DFT results

crystal, case, functional, remark, result
monoclinic (P21/c) HfO2, "clamped to the polar phase's (011) plane at -2% biaxial strain, in its own lowest orientation", r²SCAN, not checked against measurements, "one third of the trace of the static dielectric tensor at fixed strain 20.1; static permittivity normal to the film (at fixed strain, with its long axis at about 45° to the film's normal, its twofold axis in the film's plane and the normal within its acute angle) 17.3; average high-frequency dielectric constant ε_∞ 4.54; ε_min^S (static, smallest principal value) 15.3; intermediate principal static dielectric constant at constant strain 20.5; largest principal static ε_r at constant strain 24.5"
"Ga-Ta co-doped m-Hf0.5Zr0.5O2 (P21/c), 12.5 cat% Ga and 12.5 cat% Ta", "zero pressure, one Hf12Zr12Ga4Ta4O64 SQS", HSE06, -, "one third of the trace of the static dielectric tensor at fixed strain 19.5; ε_min^S (static, smallest principal value) 16.6; intermediate principal static dielectric constant at constant strain 20.0; largest principal static ε_r at constant strain 21.8"
"O-deficient, Y-doped monoclinic Hf0.5Zr0.5O2 (P21/c), 6.25% of cation sites holding Y and 1.56% of O sites empty for charge neutrality", "film constrained in plane to the (111) net of the polar phase, biaxially strained by 0%, own lowest-energy orientation, alloy modeled by one Hf15Zr15Y2O63 SQS", PBEsol, not checked against measurements; the monoclinic phase is strongly distorted, "one third of the trace of the static dielectric tensor at fixed strain 25.4; clamped static ε_⊥, with the long axis at approx. 55° and the twofold axis at approx. 55° to the film normal and the normal within its acute angle 23.8; average high-frequency dielectric constant ε_∞ 5.05; ε_min^S (static, smallest principal value) 18.0; intermediate principal static dielectric constant at constant strain 24.1; largest principal static ε_r at constant strain 34.0"
indium- and tungsten-doped TiO2 anatase (2 In and 1 W in place of titanium in 8 formula units), "most stable configuration found, cell and ions fully relaxed, P1 symmetry, ideal anatase axes (a ≤ b), single-domain response at fixed strain, T = 0 K", r2SCAN+rVV10 with PBEsol's Born charges and ε∞, "this method missed its lab check; the cell is polar, so this may be a frozen ferroelectric's response", average total (electronic + ionic) dielectric constant 50.2; total (electronic + ionic) dielectric constant along a 41.9; static dielectric tensor component ε_bb 88.1; static relative permittivity along the c axis 20.6
monoclinic (P21/c) HfO2 with Sn on 6.25% of the cation sites, "stress-free, one quasi-random Hf30Sn2O64 cell", HSE06, -, "one third of the trace of the static dielectric tensor at fixed strain 17.1; ε_min^S (static, smallest principal value) 14.3; intermediate principal static dielectric constant at constant strain 17.6; largest principal static ε_r at constant strain 19.4"
"polar orthorhombic (Pca21) ZrO2 with Gd on 6.25% of the cation sites, Ce on 3.12% of the cation sites and compensating vacancies on 1.56% of the O sites", "stress-free, one quasi-random Zr29Gd2CeO63 cell", r2SCAN+rVV10, -, "one third of the trace of the static dielectric tensor at fixed strain 26.3; long-axis (a) static dielectric constant, strain-clamped 22.0; ε_b at fixed strain (static) 27.3; κ along the polar axis c (static, fixed strain) 29.7"
"Gd,Sc-codoped t-Hf0.5Zr0.5O2 (P42/nmc) with 3.12% Gd and 3.12% Sc on the cation sublattice and 1.56% of O sites vacant for charge compensation", "zero pressure, one Hf15Zr15GdScO63 SQS", HSE06, "the same calculation in r2SCAN+rVV10 missed its lab check; the tetragonal cell is distorted, and is tetragonal only on average; functionals disagree widely", "one third of the trace of the static dielectric tensor at fixed strain 33.8; ε_min^S (static, smallest principal value) 19.6; intermediate principal static dielectric constant at constant strain 35.0; largest principal static ε_r at constant strain 46.7"
"Hf0.25Zr0.75O2 in the tetragonal P42/nmc structure with Y replacing 12.5% of the cations, charge-balanced by vacancies on 3.12% of the O sites", "zero pressure, one Zr21Hf7Y4O62 SQS", HSE06, "the same calculation in r2SCAN+rVV10 missed its lab check; the tetragonal cell is distorted, and is tetragonal only on average", "one third of the trace of the static dielectric tensor at fixed strain 34.4; ε_min^S (static, smallest principal value) 27.7; intermediate principal static dielectric constant at constant strain 33.6; largest principal static ε_r at constant strain 41.8"
"germanium-doped Hf0.5Zr0.5O2, monoclinic P21/c polymorph, 3.12% cation-site doping", "zero pressure, one Zr16Hf15GeO64 SQS", LDA, -, "one third of the trace of the static dielectric tensor at fixed strain 18.5; ε_min^S (static, smallest principal value) 15.3; intermediate principal static dielectric constant at constant strain 19.1; largest principal static ε_r at constant strain 21.2"
rocksalt MgO with 2 Mg replaced by Be in a supercell of 16 formula units, "one quasi-random cell, (111) film at +2% biaxial strain, space group P1, pseudocubic axes a ≤ b ≤ c, single domain at 0 K and fixed strain", PBEsol, "the same calculation in r2SCAN+rVV10 missed its lab check; r2SCAN+rVV10 misses the rise in permittivity seen in real (Be,Mg)O films", average total (electronic + ionic) dielectric constant 11.0; total (electronic + ionic) out-of-plane dielectric constant 10.8; total (electronic + ionic) dielectric constant along a 10.6; static dielectric tensor component ε_bb 10.7; static relative permittivity along the c axis 11.7
"silicon-doped HfO2, monoclinic P21/c polymorph, 6.25% cation-site doping", "film constrained in plane to the (001) net of the polar phase, biaxially strained by +3%, own lowest-energy orientation, alloy modeled by one Hf30Si2O64 SQS", r2SCAN+rVV10, not checked against measurements, "one third of the trace of the static dielectric tensor at fixed strain 17.5; clamped out-of-plane static permittivity, with the long and twofold axes both in the film plane 19.0; average high-frequency dielectric constant ε_∞ 4.47; ε_min^S (static, smallest principal value) 15.0; intermediate principal static dielectric constant at constant strain 18.0; largest principal static ε_r at constant strain 19.4"
a (100) superlattice of rutile TiO2 and SiO2, "7 and 1 cation planes in turn, stress-free, space group P2/m, the ideal rutile cell's axes, single domain at 0 K and fixed strain", PBEsol, the same calculation in r2SCAN+rVV10 missed its lab check; undoped rutile TiO2 comes out much too soft, average total (electronic + ionic) dielectric constant 174; static dielectric constant perpendicular to the layers 84.2; total (electronic + ionic) dielectric constant along a 84.3; static dielectric tensor component ε_bb 102; static relative permittivity along the c axis 336
"m-phase Hf0.5Zr0.5O2 (P21/c), Sn dopant at 6.25% of cation sites, non-charge-compensated O vacancies at 1.56% of O sites", "zero pressure, one Hf15Zr15Sn2O63 SQS", r2SCAN+rVV10, not checked against measurements, "one third of the trace of the static dielectric tensor at fixed strain 19.2; average high-frequency dielectric constant ε_∞ 4.84; ε_min^S (static, smallest principal value) 15.7; intermediate principal static dielectric constant at constant strain 20.0; largest principal static ε_r at constant strain 21.8"
"tellurium-doped Hf0.5Zr0.5O2, monoclinic P21/c polymorph, 12.5% cation-site doping", "zero pressure, one Hf14Zr14Te4O64 SQS", r2SCAN+rVV10, -, "one third of the trace of the static dielectric tensor at fixed strain 22.3; ε_min^S (static, smallest principal value) 18.7; intermediate principal static dielectric constant at constant strain 22.9; largest principal static ε_r at constant strain 25.4"
"Ti-substituted Pca2₁ Hf0.5Zr0.5O2, 6.25% of cation sites", "(001) film, biaxial strain ε = -3%, one quasi-random cation arrangement in a Hf15Zr15Ti2O64 cell", LDA, not checked against measurements, "one third of the trace of the static dielectric tensor at fixed strain 22.2; clamped out-of-plane dielectric constant of the film (static) 23.4; average high-frequency dielectric constant ε_∞ 5.51; long-axis (a) static dielectric constant, strain-clamped 19.6; ε_b at fixed strain (static) 23.6; κ along the polar axis c (static, fixed strain) 23.4"
polar orthorhombic (Pca21) Hf0.5Zr0.5O2 with Sr on 3.12% of the cation sites and compensating vacancies on 1.56% of the O sites, "(111) film at 0% biaxial strain, one quasi-random Zr16Hf15SrO63 cell", r2SCAN+rVV10, not checked against measurements, "one third of the trace of the static dielectric tensor at fixed strain 23.1; clamped out-of-plane dielectric constant of the film (static) 23.4; average high-frequency dielectric constant ε_∞ 4.84; long-axis (a) static dielectric constant, strain-clamped 20.3; ε_b at fixed strain (static) 24.4; κ along the polar axis c (static, fixed strain) 24.8"